Crystal; Space group; Case; Theory; Remark; Result
IrCoNiSi6; P3m1; at 4.5 GPa; SCAN; -; density of states within about 0.2 eV of the Fermi level 0.218 states/eV per atom
LaOs2Si2; I4/mmm; -; PBE; -; "density of states within about 0.2 eV of the Fermi level 0.517 states/eV per atom; Drude plasma energy (mean over directions) 4.175 eV; Drude plasma energy (in the basal plane) 3.439 eV; Drude plasma energy (along c) 5.352 eV; resistivity times mean free path, ρλ (mean over directions) 14.98 10⁻¹⁶ Ω m²; resistivity times mean free path, ρλ (in the basal plane) 20.56 10⁻¹⁶ Ω m²"
VCoB2; I-4m2; at 7.5 GPa; PBE; -; density of states within about 0.2 eV of the Fermi level 0.480 states/eV per atom
SrAl2PbO6; P4/mmm; at 2 GPa; PBE; -; density of states within about 0.2 eV of the Fermi level 0.612 states/eV per atom
NaLaAg2Zn2; Cm; +1.6% uniaxial strain along [010]; PBE; -; "density of states within about 0.2 eV of the Fermi level 0.591 states/eV per atom; energy relative to the unstrained cell 1.154 meV/atom; uniaxial stress, positive in tension 1.071 GPa"
CoNiAl2; Cmcm; -; LDA; -; "density of states within about 0.2 eV of the Fermi level 0.713 states/eV per atom; largest spin moment on one atom 0.000 μB"
ZnTiO3; Pm-3m; at 8 GPa; PBE; doubtful; density of states within about 0.2 eV of the Fermi level 0.084 states/eV per atom
CuYTe2; P-4m2; -; LDA; doubtful; density of states within about 0.2 eV of the Fermi level 0.047 states/eV per atom
TiNbN2; P-6m2; -; MS2; -; "density of states within about 0.2 eV of the Fermi level 0.606 states/eV per atom; mean Fermi velocity 2.453 10⁵ m/s"
FeCo2Pt; Pmm2; -; LDA; -; "density of states within about 0.2 eV of the Fermi level 0.991 states/eV per atom; spin polarisation near the Fermi level -43.19 %; largest spin moment on one atom 2.606 μB"
Ta4VN5; P-6m2; -1.6% biaxial strain in the (0001) plane; PBE; -; density of states within about 0.2 eV of the Fermi level 0.054 states/eV per atom
CaHfRu4Ge4; C2/m; +1.2% shear strain between [001] and [010]; PBE; -; "density of states within about 0.2 eV of the Fermi level 0.534 states/eV per atom; energy relative to the unstrained cell 0.600 meV/atom; shear stress 0.918 GPa"
Pt3SSe5; P3m1; -; rev-vdW-DF2; -; density of states within about 0.2 eV of the Fermi level 0.215 states/eV per atom
VWCN; R3m; +1% uniaxial strain along [0001]; PBEsol; -; "density of states within about 0.2 eV of the Fermi level 0.437 states/eV per atom; mean Fermi velocity 4.602 10⁵ m/s; energy relative to the unstrained cell 0.938 meV/atom; uniaxial stress, positive in tension 3.334 GPa"
Pd4GeSi3; R3; -; PBEsol; -; density of states within about 0.2 eV of the Fermi level 0.296 states/eV per atom
La2RuAlO6; P4/mmm; at 3 GPa; LDA; -; density of states within about 0.2 eV of the Fermi level 0.345 states/eV per atom